{"formula": "PbGe3STe2Se", "sg": "#8", "xc": "MGGAC", "average electron effective mass [m_0]": 0.18}
{"formula": "Ba2CuGeSi2", "sg": "Fmmm", "case": "neutral Ba vacancy (next to 2 Cu, 2 Ge and 8 Si), 24-atom cell", "xc": "r2SCAN", "average nearest-neighbor outward relaxation at the defect site [Å]": 0.032, "maximum host-atom displacement Δr_max [Å]": 0.124}